First-principles data

Formula & Symmetry & System & Functional & Remark & Defect formation energy [eV] \\
\hline
Cd$_6$S$_5$Se & No. 156 & neutral lithium in an interstitial position (Li$_{\mathrm{i}}$), 36-atom cell, from the pure elements & MACE-MPA-0 (machine-learned potential) & - & -0.69 \\
ordered MoSe$_{0.5}$Te$_{1.5}$ & No. 156 & neutral vacancy on the tellurium sublattice (V$_{\mathrm{Te}}$) (site 1 of 3), 24-atom cell, from the pure elements & DFT-r2SCAN & doubtful: it includes the strain energy of another functional's geometry & 2.53 \\
β-Si3N4 & P63/m & neutral Si vacancy, 28-atom cell, N-rich & PBE+D3(BJ) & doubtful: it includes the strain energy of another functional's geometry & 8.83 \\
TiW2 & Cmmm & neutral W-on-Ti antisite, 36-atom cell, W-rich & DFT-PBE & - & -0.33 \\
antifluorite Na2S & Fm-3m & neutral S interstitial, 48-atom cell, S-rich & DFT-PBEsol & - & 0.83 \\
PS$_3$Sn & No. 7 & neutral vacancy on the sulfur sublattice (V$_{\mathrm{S}}$) (site 1 of 6), 40-atom cell, from the pure elements & DFT-PBE & - & 0.91 \\
Al$_2$In$_3$N$_6$Sc & No. 156 & neutral vacancy on the nitrogen sublattice (V$_{\mathrm{N}}$) (site 6 of 6), 36-atom cell, from the pure elements & DFT-PBEsol & - & 1.51 \\
C$_3$NbSi$_2$ & No. 156 & neutral carbon antisite on the silicon site (C$_{\mathrm{Si}}$) (site 1 of 2), 24-atom cell, from the pure elements & SCAN & doubtful: it includes the strain energy of another functional's geometry & 4.03 \\
Li2MnV3O8 & R3 & neutral O vacancy (next to 1 Mn and 3 V), 28-atom cell, from the pure elements & DFT-r2SCAN & doubtful: it includes the strain energy of another functional's geometry & 5.29 \\
In4Ga2P3As3 & Cm & neutral Ga-on-In antisite (site 4 of 4), 36-atom cell, from the pure elements & PET-OMat-S (machine-learned potential) & - & -0.32 \\
GeSi5N8 & Pm & neutral H interstitial, 28-atom cell, from the pure elements & DFT (LDA) & doubtful: it includes the strain energy of another functional's geometry & 2.48 \\
AsNiP & No. 29 & neutral vacancy on the nickel sublattice (V$_{\mathrm{Ni}}$), 24-atom cell, from the pure elements & DFT-PBE & doubtful: it includes the strain energy of another functional's geometry & 3.23 \\
cubic La2O3 & Ia-3 & neutral O vacancy, 40-atom cell, La-rich & DFT-r2SCAN & - & 0.52 \\
GaInO$_4$Zn & No. 160 & neutral indium antisite on the zinc site (In$_{\mathrm{Zn}}$), 28-atom cell, from the pure elements & MACE-MPA-0 (machine-learned potential) & - & 0.27 \\
C$_4$MoSi$_3$ & No. 156 & neutral silicon antisite on the molybdenum site (Si$_{\mathrm{Mo}}$), 32-atom cell, from the pure elements & DFT-r2SCAN & doubtful: it includes the strain energy of another functional's geometry & -1.21 \\
ordered AlAs$_{0.5}$Sb$_{0.5}$ & No. 160 & neutral vacancy on the antimony sublattice (V$_{\mathrm{Sb}}$), 28-atom cell, from the pure elements & DFT-PBE & - & 2.91 \\
ordered MoS$_{0.5}$Se$_{1.5}$ & No. 156 & neutral vacancy on the molybdenum sublattice (V$_{\mathrm{Mo}}$) (next to 3 S and 3 Se), 24-atom cell, from the pure elements & PET-OMat-S (machine-learned potential) & doubtful: it includes the strain energy of another functional's geometry & 5.25 \\
ordered CoGe$_{0.25}$Si$_{0.75}$ & No. 146 & neutral cobalt antisite on the germanium site (Co$_{\mathrm{Ge}}$), 32-atom cell, from the pure elements & BLYP & doubtful: it includes the strain energy of another functional's geometry & 0.07 \\
C$_2$SiW & No. 156 & neutral lithium in an interstitial position (Li$_{\mathrm{i}}$), 32-atom cell, from the pure elements & DFT-PBE & doubtful: it includes the strain energy of another functional's geometry & 1.15 \\
HfZrSi2O8 & I-4m2 & neutral Hf-on-Si antisite (site 2 of 2), 36-atom cell, from the pure elements & SevenNet-0 (machine-learned potential) & - & 0.94 \\
GeSb$_2$Se$_2$Te$_2$ & No. 160 & neutral vacancy on the tellurium sublattice (V$_{\mathrm{Te}}$) (6-fold site), 28-atom cell, from the pure elements & DFT-PBE & doubtful: it includes the strain energy of another functional's geometry & 1.54 \\
cubic O$_3$W & - & neutral vacancy on the tungsten sublattice (V$_{\mathrm{W}}$), 32-atom cell, O-rich & revPBE & doubtful: it includes the strain energy of another functional's geometry & 9.00 \\
ordered CdS$_{0.25}$Se$_{0.5}$Te$_{0.25}$ & No. 156 & neutral vacancy on the cadmium sublattice (V$_{\mathrm{Cd}}$) (next to 3 Se and 1 Te), 32-atom cell, from the pure elements & PET-MAD-S 1.6 (machine-learned potential) & - & 2.93 \\
Al$_3$AuLa & No. 107 & neutral vacancy on the lanthanum sublattice (V$_{\mathrm{La}}$), 25-atom cell, from the pure elements & DFT-PBE & - & 4.08 \\